N solute at the Σ5 (210)[001] STGB in bcc Mo, 1.13 solute atoms per nm² by r2SCAN (remark: this method missed its lab check) => segregation energy at the most stable site, relative to the most stable site in bulk Mo (negative = bound) -2.26 eV